We ran r²SCAN on Te_Pb in tetragonal PbTiO3 in P4mm (on 1 of 8 sublattice sites) and found that its substitution energy is 4.0 eV.

We ran GGA-PBEsol on C substituting for P (site 4 of 5) in In5GaP5As in P3m1 (1 in 20) and found that its substitution energy is 3.0 eV.

We ran r²SCAN on Sb_Se (next to 3 Cu and 1 Si) in Cu2SiSe3 in Imm2 (on 1 of 15 sublattice sites) and found that its substitution energy is 1.7 eV.

When Au_Rh (next to 3 Ge and 8 Zn) in ordered RhZn2Ge0.5Si0.5 in P-6m2 (on 1 of 8 sublattice sites) is calculated with GGA-PBEsol, the substitution energy is 1.4 eV.

We ran SCAN+rVV10 on Zn_Ga (site 3 of 3) in ordered Ga0.75Al0.25As0.5Sb0.5 in Pm (on 1 of 12 sublattice sites) (remark: doubtful: it includes the strain energy of another functional's geometry) and found that its substitution energy is 0.4 eV.

We ran r²SCAN on Na_Zn in chalcopyrite ZnSiP2 in I-42d (on 1 of 8 sublattice sites) and found that its substitution energy is 2.0 eV.

When S_C in Hf4TiC2N3 in Immm (on 1 of 6 sublattice sites) is calculated with HSE (remark: doubtful: it includes the strain energy of another functional's geometry), the substitution energy is 1.0 eV.

When B_C (site 3 of 5) in Si6C5Ge in Pm (on 1 of 10 sublattice sites) is calculated with DFT-LDA (remark: doubtful: it includes the strain energy of another functional's geometry), the substitution energy is 0.3 eV.